DFT results

crystal & system & functional & remark & log10 of an upper bound on the high-pressure rate constant in s⁻¹ (200 °C) & log10 of an upper bound on the high-pressure rate constant in s⁻¹ (300 °C) & log10 of an upper bound on the high-pressure rate constant in s⁻¹ (400 °C) \\
\hline
gas-phase reaction GeH2Cl2 → GeHCl2 + H & - & a collision-limit estimate on ωB97M-V//PBE0-D3(BJ) & not checked against measurements & -19.7 & -13.3 & -8.7 \\
the gas-phase reaction AsMe2(iPr) → AsMe2 + iPr & - & a collision-limit estimate on ωB97M-V//PBE0-D3(BJ) & not checked against measurements & -7.3 & -2.6 & 0.8 \\
gas-phase reaction GeH2(thf) → GeH2 + THF & thf: tetrahydrofuran & a collision-limit estimate on PBE0-D3(BJ) & not checked against measurements & 8.5 & 9.9 & 10.9 \\
the gas-phase reaction Sc(iPr-amd)3 → Sc(iPr-amd)2 + iPr-amd & iPr-amd: N,N'-diisopropylacetamidinato & a collision-limit estimate on PBE0-D3(BJ) & not checked against measurements & -27.8 & -19.0 & -12.9 \\
gas-phase reaction InF3(SMe2) → InF3 + Me2S & - & a collision-limit estimate on r²SCAN-D4//PBE0-D3(BJ) & not checked against measurements & 2.9 & 5.4 & 7.2 \\
the gas-phase reaction Mo(C6H6)(CO)3 → Mo(CO)3 + C6H6 & - & a collision-limit estimate on ωB97M(2)//PBE0-D3(BJ) & not checked against measurements & -13.6 & -8.0 & -4.0 \\
gas-phase reaction HfF3(OH) → HfF2(OH) + F & - & a collision-limit estimate on ωB97M-V//PBE0-D3(BJ) & not checked against measurements & -56.1 & -43.4 & -34.4 \\
gas-phase reaction InMe2F → InMe2 + F & - & a collision-limit estimate on CCSD(T)//PBE0-D3(BJ) & not checked against measurements & -38.8 & -29.1 & -22.2 \\